Simulation summary

Within PBEsol on r2SCAN geometries, a Ni substitutional on B in NbB2 (niobium diboride) (No. 191) (remark: not checked against measurements) is found to have a solution energy of Ni relative to bulk Ni and bulk B of 0.03 eV.

Within PBEsol on r2SCAN geometries, amorphous SnO2 with one added Zn atom (charge +2, Fermi level at the gap centre, ⟨lowest-energy site⟩ averaged over the simulation cells) (remark: not checked against measurements; a learned potential made the glass) is found to have a solution energy with bulk zinc as the reference state of -3.71 eV and an E_sol (ref. free Zn atom) of -5.29 eV.

an extra Pt atom in hydrogenated amorphous silicon carbonitride (SiCN:H) with 39% H (charge +1, Fermi level at mid-gap, mean over cells' lowest sites) was studied in PBEsol on r2SCAN geometries (remark: not checked against measurements; the glass is a bond-switching model), where its solution energy with bulk platinum as the reference state equals 2.49 eV and its E_sol (ref. free Pt atom) equals -3.92 eV.

P at a vacancy trap on the N sublattice of Ti2N (dititanium nitride) (No. 136) (vacancy creation plus P insertion beside 6 Ti, PH3 dissociating to supply P and give off H2, removed N at the pure element's chemical potential) was studied in RPBE on rescaled r2SCAN geometries (remark: not checked against measurements), where its energy of solution ΔE_sol (ZPE not included) equals 2.70 eV and its energy of dissolution (r2SCAN ZPVE included) equals 2.56 eV.

Within optB86b-vdW on r2SCAN geometries, a Cd substitutional on Ni in NiAl (nickel monoaluminide) (No. 221) (chemical potentials bounded by the elemental phases or spontaneous vacancy formation, competing compounds not considered) (remark: not checked against measurements) is found to have a solution energy of Cd under Ni-rich conditions, relative to bulk Cd of 2.65 eV and a solution energy of Cd under Al-rich conditions, relative to bulk Cd of 1.59 eV.

Within r2SCAN, a La substitutional on Al in AuAl2 (purple gold) (No. 225) (remark: not checked against measurements) is found to have a solution energy of La relative to bulk La and bulk Al of 1.81 eV.

amorphous TiSi2O6 with one added Rh atom (charge +1, Fermi level at the gap centre, ⟨lowest-energy site⟩ averaged over the simulation cells) was studied in DD-PBE0 on r2SCAN geometries (remark: not checked against measurements; a learned potential made the glass; the glass settled further in some cells), where its E_sol (ref. free Rh atom) equals -3.12 eV.

Cd on C's site in WC (P-6m2) (rich limits set by the pure elements or spontaneous vacancies, ignoring other compounds) was studied in RPBE on r2SCAN geometries (remark: not checked against measurements), where its solution energy of Cd under W-rich conditions, relative to bulk Cd equals 10.66 eV and its solution energy of Cd under C-rich conditions, relative to bulk Cd equals 11.07 eV.

B at a vacancy trap on the Sc sublattice of ScAl (No. 221) (B coordinated by 4 Al and 3 Sc, vacancy formation energy included, B from B2H6 releasing H2, removed Sc referenced to elemental Sc) was studied in r2SCAN (remark: not checked against measurements; a site further from the vacancy may bind it more), where its energy of solution ΔE_sol (ZPE not included) equals 2.79 eV and its dissolution energy including zero-point vibrational energy equals 2.41 eV.

Within rev-vdW-DF2 on r2SCAN+rVV10 geometries, one He atom in amorphous WO3 (at one cell's lowest site, centred 3.51 Å from the nearest atom of the undisturbed glass, closest contact He to O 3.50 Å) (remark: not checked against measurements; a learned potential made the glass; its cells are open ones, with large voids) is found to have a solution energy (relative to the free gas, negative if bound) of -0.03 eV.

The Sb interstitial in WSi2 (tungsten disilicide) (No. 139) was studied in PBEsol on r2SCAN geometries (remark: not checked against measurements; may not be converged with the cell's size; it pushes an atom of Si off its site), where its E_sol(Sb) vs. bulk Sb equals 8.68 eV.

Cl trapped at a vacancy of Nb in Nb2N (P-31m) (Cl next to 5 Nb and 4 N, including the vacancy's formation, Cl taken from Cl2 gas, removed Nb referred to the pure element) was studied in RPBE on rescaled r2SCAN geometries (remark: not checked against measurements), where its energy of solution ΔE_sol (ZPE not included) equals 3.22 eV and its energy of dissolution (r2SCAN ZPVE included) equals 3.24 eV.

amorphous Y2Si2O7 with one added Rh atom (charge state q = 0, lowest-energy site per supercell, averaged over supercells) was studied in HSE06 on r2SCAN geometries (remark: not checked against measurements; a learned potential made the glass), where its E_sol (ref. free Rh atom) equals -1.58 eV.

S at a vacancy trap on the Rh sublattice of RhAl (rhodium aluminide) (No. 221) (S adjacent to 8 Al and 5 Rh, including the cost of creating the Rh vacancy, relative to gas-phase S2 and pure rhodium) was studied in r2SCAN+rVV10 on rescaled r2SCAN geometries (remark: not checked against measurements), where its energy of solution ΔE_sol (ZPE not included) equals 3.30 eV and its energy of dissolution (r2SCAN ZPVE included) equals 3.31 eV.

Within RPBE on r2SCAN geometries, amorphous Ni60Nb40 with one added Ge atom (relaxation started from the biggest holes in the network, averaged over sites) (remark: not checked against measurements; a learned potential made the glass) is found to have a solution energy with bulk germanium as the reference state of -0.21 eV and an E_sol at the TS of the minimum-barrier hop (vs. bulk Ge) of 0.94 eV.

A Ti substitutional on Pd in Pd2Si (palladium silicide) (No. 189) (most favorable crystallographically distinct site) was studied in PBEsol on r2SCAN geometries (remark: not checked against measurements), where its solution energy of Ti relative to bulk Ti and bulk Pd equals 0.18 eV.

Within r2SCAN, In on Nb's site in NbC (Fm-3m) (rich limits set by the pure elements or spontaneous vacancies, ignoring other compounds) (remark: not checked against measurements) is found to have a solution energy of In under Nb-rich conditions, relative to bulk In of 3.59 eV and a solution energy of In under C-rich conditions, relative to bulk In of 3.52 eV.

An Os substitutional on Si in TiSi2 (titanium disilicide) (No. 70) was studied in RPBE on r2SCAN geometries (remark: not checked against measurements), where its solution energy of Os relative to bulk Os and bulk Si equals 1.48 eV.

Within PBEsol on r2SCAN geometries, Mn on a lattice site in Ta (tantalum metal) (No. 136) (most favorable crystallographically distinct site) (remark: not checked against measurements) is found to have an E_sol(Mn) vs. bulk Mn of -0.07 eV.

Interstitial O in ZrN (Fm-3m) (most stable site, O next to 4 Zr and 4 N, O taken from H2O with release of H2) was studied in RPBE on rescaled r2SCAN geometries (remark: not checked against measurements), where its energy of solution ΔE_sol (ZPE not included) equals 2.22 eV and its energy of dissolution (r2SCAN ZPVE included) equals 2.05 eV.

The S interstitial in Al (aluminum) (No. 225) (minimum-energy position, CN = 4 (S–Al), via dissociation of H2S into dissolved S and free H2) was studied in r2SCAN+rVV10 on rescaled r2SCAN geometries (remark: not checked against measurements), where its energy of solution ΔE_sol (ZPE not included) equals 2.15 eV and its energy of dissolution (r2SCAN ZPVE included) equals 2.08 eV.

Within r2SCAN, an Ir substitutional on Ti in TiSi (titanium monosilicide) (No. 62) (remark: not checked against measurements) is found to have a solution energy of Ir relative to bulk Ir and bulk Ti of 1.82 eV.

Within PBEsol on r2SCAN geometries, the Re interstitial in Mo2N (dimolybdenum nitride) (No. 141) (remark: not checked against measurements; the host's order may not be its lowest; the perfect host can distort, which makes this less sure; a lower, disordered structure isn't counted) is found to have an E_sol(Re) vs. bulk Re of 7.07 eV.

Within r2SCAN, a K substitutional on Ta in Ta4N5 (No. 87) (chemical potentials bounded by the elemental phases or spontaneous vacancy formation, competing compounds not considered) (remark: not checked against measurements) is found to have a solution energy of K under Ta-rich conditions, relative to bulk K of 5.11 eV and a solution energy of K under N-rich conditions, relative to bulk K of 3.15 eV.

Within PBEsol on r2SCAN geometries, a Zr substitutional on Os in OsAl (No. 221) (chemical potentials bounded by the elemental phases or spontaneous vacancy formation, competing compounds not considered) (remark: not checked against measurements) is found to have a solution energy of Zr under Os-rich conditions, relative to bulk Zr of 0.17 eV and a solution energy of Zr under Al-rich conditions, relative to bulk Zr of -0.54 eV.

Within PBEsol on r2SCAN geometries, a K substitutional on Co in CoSi2 (cobalt disilicide) (No. 225) (remark: not checked against measurements) is found to have a solution energy of K relative to bulk K and bulk Co of 6.87 eV.

Within RPBE on rescaled r2SCAN geometries, B at a vacancy trap on the Ti sublattice of Ti2AlN (No. 194) (B next to 4 Al and 5 Ti, one Al atom moved from its own site to a site of Ti, including the vacancy's formation, B taken from α-rhombohedral B, removed Ti referred to the pure element) (remark: not checked against measurements) is found to have an energy of solution ΔE_sol (ZPE not included) of 4.05 eV.

an extra Ag atom in amorphous Si4O5N2 (charge +2, Fermi level at mid-gap, mean over cells' lowest sites) was studied in PBEsol on r2SCAN geometries (remark: not checked against measurements; a learned potential made the glass; charge or spin leaves the guest in some cells), where its solution energy with bulk silver as the reference state equals 4.79 eV and its E_sol (ref. free Ag atom) equals 1.71 eV.

Within PBE0-D3(BJ) on r2SCAN+rVV10 geometries, one H2O molecule in GeS2 glass (lowest-energy interstitial site of one cell, centre 2.41 Å from the nearest pristine host atom, shortest contact with the host H···S 2.14 Å) (remark: not checked against measurements; a learned potential made the glass; bonds of the glass change) is found to have a solution energy (relative to the free gas, negative if bound) of -0.62 eV.

The Nb interstitial in Ti3SiC2 (titanium silicocarbide) (No. 194) was studied in r2SCAN (remark: not checked against measurements; a lower, disordered structure isn't counted; it pushes an atom of Ti off its site), where its E_sol(Nb) vs. bulk Nb equals 2.51 eV.

Within r2SCAN, the Ar interstitial in TaN (tantalum mononitride) (No. 189) (lowest-energy site, Ar coordinated by 4 Ta and 6 N, relative to Ar gas) (remark: not checked against measurements; the small cell strains the interstitial, raising its energy) is found to have an energy of solution ΔE_sol (ZPE not included) of 13.31 eV and a dissolution energy including zero-point vibrational energy of 13.39 eV.

One triplet O2 molecule in amorphous Ta2O5 (at one cell's lowest site, centred 2.45 Å from the nearest atom of the undisturbed glass, closest contact O to O 2.60 Å) was studied in rev-vdW-DF2 on r2SCAN+rVV10 geometries (remark: not checked against measurements; a learned potential made the glass; the search can miss sites where the gas takes an electron or reacts), where its solution energy (relative to the free gas, negative if bound) equals 0.18 eV.